AlMe2(OiPr) adsorbed on hydroxylated monoclinic HfO2(001), with 7.6 bridging OH per nm², coverage 0.95 per nm², intact | rev-vdW-DF2//r²SCAN+rVV10 (remark: not checked against measurements; counts from the monomer, though the vapour can be largely dimers) | adsorption energy (negative if bound) -2.39 eV
CH3 adsorbed on Mo(321) precovered with 2.7 CH2CHCH2 per nm², 1.11 nm² cell | rev-vdW-DF2 | net Bader charge on the adsorbate -0.50 e | work function change on adsorption -0.01 eV | highest harmonic wavenumber of the adsorbate 2952 cm-1
ordered Hf0.5Zr0.5O2 in Pc, monoclinic, complex formed by La at the Zr position and Al at the Zr position, polar orthorhombic phase, Hf and Zr in alternate (001) planes, charge -1, spin 1/2, about C1 symmetry, nucleus: Zr with 7 O at 2.06 to 2.22 Å, 2.15 Å from the atom with the most spin | r²SCAN on HSE06 geometries (remark: this charge is never the stable one) | quadrupole coupling eQVzz/h of ⁹¹Zr -15.6 MHz | net spin on the atom (in its Voronoi cell) -0.008 electrons
4H-SiC in P63mc, Ru on Si's site, on the hexagonal site of Si, net spin 0 μB at charge 0 and 1 μB at charge -1 | HISS (remark: this method missed its lab check) | transition level above valence band (0/-1) 2.99 eV | transition level below conduction band (0/-1) 0.69 eV
rutile GeO2 (P42/mnm) containing 1.5×10²¹ cm⁻³ substitutional W on Ge sites (4.17% site fraction), periodic array of neutral dopants, at the undoped r2SCAN lattice, site symmetry mmm, no spin-orbit coupling | LAK on r²SCAN geometries (remark: not checked against measurements) | theoretical band gap of the undoped host 2.870 eV
h-BN in P63/mmc, hexagonal, complex formed by N on the B site and Al at the B position, at the measured lattice, charge -1, spin 1/2, about C1 symmetry, nucleus: N with 3 B at 1.43 to 1.48 Å, 1.48 Å from the atom with the most spin, the lower in isotropic coupling's size of 2 such | PBEsol on HSE06 geometries (remark: this charge is never the stable one; a lower, rearranged state exists) | isotropic ¹⁴N hyperfine coupling a 8.43 MHz | axial ¹⁴N hyperfine coupling b (A∥ = a + 2b) 2.06 MHz | quadrupole coupling eQVzz/h of ¹⁴N -0.48 MHz | net spin on the atom (in its Voronoi cell) 0.045 electrons
aqueous deprotonation reaction [Ag(C2H7NO)(H2O)]⁺ → [Ag(C2H7NO)(OH)] + H⁺, ligand, in any protonation state: ethanolamine | ωB97M-V/C-PCM//B3LYP-D4 with no outer waters and a literature proton hydration energy (remark: the same calculation in ωB97M-V/SMD missed its lab check) | pKa at 25 °C 11.0
PH3 adsorbed at the bare (100) facet of ZrN, coverage 0.73 per nm², intact | RPBE (remark: the same calculation in r2SCAN+rVV10 missed its lab check; the program warned about an electronic state) | adsorption energy (negative if bound) -0.26 eV
CH2OH on Ru(0001) with 11.8 preadsorbed O atoms per nm², 1.02 nm² cell | r²SCAN+rVV10//rev-vdW-DF2 (remark: the same calculation in rev-vdW-DF2 missed its lab check on clean surfaces) | formation energy (against CH4(g), H2O(g) and H2(g)) 1.29 eV | change in adsorption energy from the clean surface (positive if weaker) 0.55 eV
hydroxyl-covered monoclinic ZrO2(-111) with a bridging OH density of 4.5 × 10¹⁴ cm⁻², C atom (bonded to 3 H and N; one of 8 alike) of intact adsorbed Hf(NMe2)4, coverage 0.75 per nm² | PBEsol ΔSCF on r²SCAN+rVV10 geometries (remark: its lab check passed, but had no case like this; a bond of the surface opens) | core-level C 1s binding energy (from the vacuum level of the adsorbate-free surface, calibrated to one measured line) 289.82 eV
ordered AlSb0.75As0.25 in P-43m, cubic, interstitial F atom, an ordered alloy | r²SCAN+rVV10 with HSE06 band edges (remark: a lower state may be missing; spin-orbit coupling matters here, and is left out) | transition level above valence band (+1/-1) 0.19 eV | transition level below conduction band (+1/-1) 1.23 eV
a-In-Zn-O (cation ratio In:Zn = 5:1), In atom (bonded to 6 O; 3.72 Å from the defect) at an O vacancy (charge +2; the missing O was bonded to 3 In; nearest metals In at 2.3 Å, In at 2.5 Å, In at 2.8 Å, In at 3.2 Å and In at 3.2 Å) | HSE06 on r²SCAN geometries (remark: such values missed their lab check, which had only other elements; a learned potential made the glass) | quadrupole coupling C_Q of ¹¹⁵In -159 MHz
(101) surface of α-cristobalite SiO2 with 4.9 Q³ silanols/nm², band of the O-H stretch of hydrogen-bonded OH bonded to Si (the higher in wavenumber of 2 such; one mode per cell) at the reacting site after the step Hf-O-H* + InMe3 → Hf-O-InMe2* + CH4 (earlier: HfCl4 binds at O-H and loses Cl as HCl, then H2O replaces the grafted group's Cl with OH, releasing HCl (three times)), 1.6 nm² cell | rev-vdW-DF2 (remark: the product may have lower forms) | mean length of the stretching bonds 0.993 Å
one sulfur atom introduced into the amorphous TiN structure, in one cell, at the highest saddle of the easiest endless path, with nearby atoms N 1.66, Ti 2.29, Ti 2.35, Ti 2.47, Ti 2.82 Å away, without zero-point energy | PBEsol on rescaled r²SCAN geometries (remark: not checked against measurements; one hop may have a higher saddle; for H in metallic glasses such barriers are mostly above the measured ones; a learned potential made the glass) | activation energy of permeation (per atom, from triplet S2 gas) 1.67 eV
amorphous InGaZnO4 surface model (OH coverage = 6.9 nm⁻²), band of the Si-O stretch of O bonded to Ga and Si (one mode per cell) at the reacting site after the step O-SiH2(NHtBu)* + H2O → O-SiH2(OH)* + tBuNH2 (earlier: SiH2(NHtBu)2 binds at O-H and loses NHtBu as tBuNH2), 1.2 nm² cell | r²SCAN+rVV10 (remark: such values missed their lab check in r2SCAN+rVV10; one small patch, and a learned potential made the glass; the product may have lower forms) | harmonic wavenumber 1019 cm-1 | harmonic wavenumber with D in place of H 1009 cm-1
cubic Sc2O3 in Ia-3, cubic, complex formed by an O vacancy and Zr at the Sc position, charge -1, on the Sc site with 6 O at 2.08 to 2.16 Å, atom: Zr with 5 O at 2.08 to 2.29 Å, part of the defect | r²SCAN (remark: the vacancy's electrons may be shared out unevenly) | Bader charge of Zr (ground state) 1.22 e
Si dangling bond bonded to three C atoms near the interface between nitrided SiO2 and the polar faces of 4H-SiC, 0.7 Å into the 4H-SiC from interface 1, the Si face, (0001), of 4H-SiC against nitrided SiO2, total charge 0, reaction: Si-H → H in one of that atom's back bonds | HISS + transition-state theory with a kT/h prefactor (remark: one path at one site in one model; the same calculation in HSE06 missed its lab check) | log10 of the zero-point-corrected forward rate per second (at 125 °C) -31.8 | log10 of the zero-point-corrected forward rate per second (at 400 °C) -13.3
a-In-Zn-O (cation ratio In:Zn = 1:2), In atom (bonded to 6 O; to 5 O without the defect; 2.88 Å from the defect) at interstitial H (charge +1; as a hydroxyl; nearest metals Zn at 2.5 Å, Zn at 2.5 Å, Zn at 2.7 Å, Zn at 2.7 Å and In at 2.8 Å) | HSE06 on r²SCAN geometries (remark: such values missed their lab check, which had only other elements; a learned potential made the glass) | quadrupole coupling C_Q of ¹¹⁵In 276 MHz
a-In-Ga-O (cation ratio In:Ga = 1:2), O atom (bonded to 1 In and 2 Ga; 3.40 Å from the defect) at interstitial H (charge -1; as a hydroxyl; nearest metals Ga at 2.3 Å, Ga at 2.5 Å, In at 2.5 Å, Ga at 2.9 Å and In at 3.0 Å) | LAK on r²SCAN geometries (remark: such values missed their lab check; a learned potential made the glass; metals trap two of the electrons, and in HSE06 such forms are almost never as stable as charge +1; includes a lasting rearrangement of the glass) | quadrupole coupling C_Q of ¹⁷O 5.49 MHz
bare Pd(111), C atom (in CO; bonded to O, and to 3 Pd of the surface) of the adsorbed product of the step CoCp(CO)2 → Co(C5H5)(CO)* + CO*, coverage 0.95 per nm² | r²SCAN+rVV10 (remark: may be in another magnetic state; the product may have lower forms) | bond length C-O 1.18 Å | shortest bond length C-Pd (to the surface) 2.04 Å | longest bond length C-Pd (to the surface) 2.05 Å | height above the adsorbate-free surface's top heavy atom 1.4 Å
a-Ga-Zn-O (cation ratio Ga:Zn = 5:1), O atom (bonded to 3 Ga; 3.99 Å from the defect) at interstitial H (charge -1; as a hydroxyl; nearest metals Ga at 2.3 Å, Ga at 2.3 Å, Zn at 3.0 Å, Ga at 3.0 Å and Ga at 3.1 Å) | r²SCAN (remark: not checked against measurements; a learned potential made the glass; the structure isn't a minimum in HSE06; metals trap two of the electrons; without the cell's charged background, about 0.2 eV higher per unit of positive charge; with the core hole its sign may differ) | initial-state O 1s binding-energy shift (relative to its element's mean in the defect-free film) 0.15 eV | initial-state O 1s binding-energy shift (relative to the same atom without the defect) -0.06 eV
tetragonal BaTiO3 in P4mm, tetragonal, N at the O position, on the 2c site with 2 Ti neighbours at a mean 1.99 Å, with the pure elements as reservoirs | HSE (remark: the perfect host is probably unstable at 0 K; not checked against measurements) | formation energy with Fermi level at valence band top (charge +3) 0.49 eV
the reaction SiI2N(C(CH3)(NCH3))(CH3)* → Me-amd* + SiI2* on Co/Si-terminated CoSi2(110), Me-amd: N,N'-dimethylacetamidinate | harmonic transition-state theory on RPBE//rev-vdW-DF2 | log10 of the forward rate constant in s⁻¹ (200 °C) 7.3 | log10 of the forward rate constant in s⁻¹ (300 °C) 8.2 | log10 of the forward rate constant in s⁻¹ (400 °C) 8.9
SiH2FI + HF → SiH2F2 + HI (gas-phase protonolysis) | CCSD(T)//ωB97X-D3(BJ) (remark: the same calculation in ωB97M-V missed its lab check on activation energies; its basis overbinds saddles with such heavy atoms, so the barrier is probably too low) | activation enthalpy at 298 K (from separated reactants, singlet path) 89.9 kJ/mol
the aqueous cleavage of the Si-O bond of Si(CH3)2-O in the ring Si(CH3)2O(SiH2O)3 (a cluster model of a low-k organosilicate) by F⁻, 3 further explicit waters, etchant at 1 mol/L, associative path | PBE0-D3(BJ)/SMD//B3LYP-D4 (remark: this method missed its lab check) | Gibbs energy barrier at 25 °C (largest rise from the reactants or any minimum reached first) 85.7 kJ/mol | log10 of the Eyring rate per bond in s⁻¹ (25 °C, 1 mol/L of etchant) -2.2
amorphous In-Zn oxide (In:Zn = 1:5), O atom (neighbours In at 2.01 Å (which has 4 O), Zn at 2.01 Å (4 O), Zn at 2.12 Å (4 O), Zn at 2.27 Å (4 O); 2.29 Å from the defect) at an O vacancy (charge 0; the missing O was bonded to 1 In and 3 Zn; nearest metals Zn at 1.7 Å, Zn at 1.9 Å, Zn at 2.0 Å, In at 2.6 Å and Zn at 3.1 Å), 1 eV broadening, energy scale calibrated to ZnO's measured peak | r²SCAN with half a core hole (remark: not checked against measurements; a learned potential made the glass; it may ionize in a larger cell) | peak cross-section of the O K-edge absorption (1st of 4 peaks) 0.58 Mb | peak cross-section of the O K-edge absorption (2nd of 4 peaks) 0.95 Mb | peak cross-section of the O K-edge absorption (3rd of 4 peaks) 0.88 Mb | peak cross-section of the O K-edge absorption (4th of 4 peaks) 0.82 Mb
β-ZrF4(100) with one added ZrF4 unit, reaction Zr(OCH3)3* + F* → ZrF(OCH3)3(g) at the added Zr atom (originally bonded to 6 F), 1.54 nm² cell | RPBE//r²SCAN+rVV10 (remark: not checked against measurements) | desorption energy of the etch product 0.43 eV
bulk CdF2 in Fm-3m, etch reaction CdF2(s) + HCOOH(g) → CdF(HCOO)(g) + HF(g) | rev-vdW-DF2//r²SCAN+rVV10 (remark: only r2SCAN+rVV10 has a lab check's verdict) | overall reaction energy per atom removed 2.25 eV
N on O's site with added H near the interface of amorphous Al2O3 on ZnO(11-20), 2.3 Å into the ZnO from interface 1 | HISS (remark: one site in one model; the passivant doesn't stay bonded at the defect; the same calculation in HSE06 missed its lab check) | transition level above valence band of ZnO (+3/+2) 1.06 eV | transition level above valence band of ZnO (+2/+1) 1.40 eV | transition level above valence band of ZnO (+1/0) 1.63 eV
a-In-Zn-O (cation ratio In:Zn = 2:1), O atom (bonded to 2 In and 2 Zn; to 2 In and 1 Zn without the defect; 3.48 Å from the defect) at interstitial H (charge -1; as a hydroxyl; nearest metals Zn at 2.5 Å, In at 2.5 Å, Zn at 2.5 Å, In at 2.9 Å and Zn at 3.1 Å) | LAK on r²SCAN geometries (remark: such values missed their lab check; a learned potential made the glass; it may ionize in a larger cell; metals trap two of the electrons, and in HSE06 such forms are almost never as stable as charge +1) | quadrupole coupling C_Q of ¹⁷O -3.91 MHz
Pca2₁ HfO2 with 12.5% Ti on the cation sites, (111) film at +2% biaxial strain, one quasi-random Hf28Ti4O64 cell, lowest unconstrained path found for polarization reversal in 32 formula units | HSE06 on r²SCAN+rVV10 geometries (remark: the saddle is unconfirmed) | theoretical band gap (at the transition state) 5.1 eV
Zr occupying an Al site at the coincidence-site-lattice Σ5 (310)[001] symmetric tilt boundary in θ-CuAl2, one solute atom per 0.91 nm² | r²SCAN (remark: not checked against measurements) | Rice-Wang change in the work of separation per solute atom (negative if embrittling) (solute left where the cleavage finds it) 0.74 eV | change in the work of separation per area (solute left where the cleavage finds it) 0.13 J/m² | free-surface segregation energy from a substitutional site in bulk CuAl2 (negative if bound) (solute left where the cleavage finds it) 0.11 eV